SiO2/Si0.5Ge0.5(001) strained to Si, mean line of the regular Ge atoms inside the Si0.5Ge0.5 in a stack | r2SCAN ΔSCF on HSE06 geometries (remark: one small model of the interface; the alloy is an ordered stand-in) | Ge 2p BE shift with respect to GeH4 vapour (energy zero: Si0.5Ge0.5 valence band maximum for the solid, vacuum level for the vapour): -7.59 eV
HfO2/SiO2 on (001) Si0.5Ge0.5 coherently strained to silicon, mean line of the regular Ge atoms inside the Si0.5Ge0.5 in a stack | PBEsol ΔSCF on HSE06 geometries (remark: one small model of the interface; the alloy is an ordered stand-in) | Ge 2p BE shift with respect to GeH4 vapour (energy zero: Si0.5Ge0.5 valence band maximum for the solid, vacuum level for the vapour): -7.41 eV
SiO2 on Si0.75Ge0.25(001) strained to Si, mean line of the regular Ge atoms inside the Si0.75Ge0.25 in a stack | r2SCAN ΔSCF on HSE06 geometries (remark: one small model of the interface; the alloy is an ordered stand-in) | Ge 2p BE shift with respect to GeH4 vapour (energy zero: Si0.75Ge0.25 valence band maximum for the solid, vacuum level for the vapour): -7.82 eV
model 2 of the GeO2/Ge(001) interface, mean line of the regular Ge atoms inside the amorphous GeO2 in a stack | r2SCAN ΔSCF on HSE06 geometries (remark: one small model of the interface; includes this model's interface dipole) | difference of the Ge 2p binding energy from that of gaseous GeH4 (the solid's counted from the valence band maximum of Ge, and the gas's from the vacuum level): -5.26 eV
SiO2/Ge(001), mean line of the regular Ge atoms inside the Ge in a stack | PBEsol ΔSCF on HSE06 geometries (remark: one small model of the interface) | difference of the Ge 2p binding energy from that of gaseous GeH4 (the solid's counted from the valence band maximum of Ge, and the gas's from the vacuum level): -7.21 eV